Calculated properties

crystal & space group & case & method & mean distance to the nearest neighbour [Å] & mean distance from the Ti site to its 6 nearest neighbours [Å] \\
\hline
Hf3TiCN3 & Pmm2, #25 & in the Hf3ZrCN3 lattice & PBEsol & 2.240 & 2.260 \\